HfNb2WC3 (R3m) was studied in DFT (r2SCAN), where its D(E) averaged from about 0.4 eV below to about 0.4 eV above E_F equals 0.336 states/eV per atom. V_Ca^{0} in CaPdPtGe2 (I-4m2) (25-atom cell) was studied in SOGGA, where its D(E) averaged from about 0.4 eV below to about 0.4 eV above E_F equals 0.506 states/eV per atom. Cl substituting for O in Ba2YbReO6 (Fm-3m) (1 in 24) was studied in hybrid DFT (HSE06) (remark: doubtful: the run may have ended in a false, metastable or unconverged electronic or spin state), where its D(E) averaged from about 0.4 eV below to about 0.4 eV above E_F equals 0.403 states/eV per atom. Within r2SCAN+D3(BJ), V_In^{0} (site 3 of 5) in In5AlN5As (P1) (24-atom cell) (remark: doubtful: a missing or small moment may come from starting with too little spin, or none) is found to have a D(E) averaged from about 0.4 eV below to about 0.4 eV above E_F of 0.321 states/eV per atom. Within hybrid DFT (HSE06), C_i^{0} in VCuGa2 (P4/mmm) (32-atom cell) is found to have a D(E) averaged from about 0.4 eV below to about 0.4 eV above E_F of 0.220 states/eV per atom. Within M06-SX, ZrRuCoGa (F-43m) is found to have a D(E) averaged from about 0.4 eV below to about 0.4 eV above E_F of 0.023 states/eV per atom. Cr_Al in A15 V3Al (1 in 8) was studied in BEEF-vdW, where its D(E) averaged from about 0.4 eV below to about 0.4 eV above E_F equals 1.381 states/eV per atom, its total magnetic moment per cell equals 0.004 μB and its highest spin moment of any atom equals 0.001 μB. Ti substituting for Zr (next to 2 C and 4 N) in Hf3Zr3CN3 (P1) (1 in 9) was studied in hybrid DFT (HSE06), where its D(E) averaged from about 0.4 eV below to about 0.4 eV above E_F equals 0.412 states/eV per atom. Within PBEsol+SOC, Cs_Ba in BaPt4In (F-43m) (1 in 4) is found to have a D(E) averaged from about 0.4 eV below to about 0.4 eV above E_F of 0.538 states/eV per atom. NbRu2Cu (P4/mmm) was studied in BEEF-vdW, where its D(E) averaged from about 0.4 eV below to about 0.4 eV above E_F equals 0.949 states/eV per atom. In_Au in Co2AuSn (Pmmm) (under +1% of biaxial strain in the (100) plane ({110} on the underlying tetragonal axes), 25% In) was studied in hybrid DFT (HSE06) (remark: doubtful: the cell isn't fully relaxed), where its D(E) averaged from about 0.4 eV below to about 0.4 eV above E_F equals 0.275 states/eV per atom, its spin polarisation near the Fermi level equals -14.34 %, its total magnetic moment per cell equals 14.93 μB and its highest spin moment of any atom equals 1.961 μB. Within TPSS, CdSn2As2 (R-3m) is found to have a D(E) averaged from about 0.4 eV below to about 0.4 eV above E_F of 0.298 states/eV per atom.